First-principles data

crystal & symmetry & system & functional & remark & volume [Å³/atom] \\
\hline
Ta4RhCu3Al4 & Amm2 & at 10 GPa & MACE-MPA-0 (machine-learned potential) & - & 14 \\
In$_{6}$AsN$_{5}$ & P31m & - & HSE06 & - & 17 \\
IrRh6Zn & P4/mmm & - & HSE06 & - & 14 \\
Li$_{2}$HSbS$_{4}$ & P1 & - & HSE06 & - & 22 \\
Zn$_{2}$SbTi$_{3}$O$_{8}$ & R$\bar{3}$m & (10$\bar{1}$0) in-plane biaxial strain of -1% & GGA-PBEsol & - & 11 \\
Ti$_{2}$Co$_{5}$NiAl$_{4}$ & I4/mmm & - & OFR2 & - & 12 \\
LuVO$_{3}$ perovskite & - & P = 5 GPa & r²SCAN & - & 11 \\
Pd$_{2}$Pb$_{3}$ & P6$_{3}$/mmc & - & MS0 & - & 23 \\
Zr$_{3}$TiC$_{2}$Sn$_{2}$ & P3m1 & uniaxial strain ε = +2.4% along [11$\bar{2}$0] & GGA-PBEsol & - & 17 \\
GaPd$_{6}$Te & P4/mmm & - & LDA & - & 15 \\
Mg5CoNi2O8 & P4/mmm & - & r²SCAN & not the ground state & 9 \\
PdRh$_{3}$Ni$_{4}$As$_{2}$P$_{2}$ & Pmm2 & - & SevenNet-l3i5 (machine-learned potential) & - & 13 \\
Bi$_{2}$OS$_{2}$ & P4/nmm & P = 4 GPa & r2SCAN+D3(BJ) & - & 21 \\
Mn$_{3}$NP & Cmcm & in the ferromagnetic phase & HSE12 & doubtful & 14 \\
LaPtAlO$_{6}$ & P312 & - & BLYP & - & 14 \\
Ge$_{3}$Pb$_{5}$ & Fmm2 & - & r²SCAN & - & 34 \\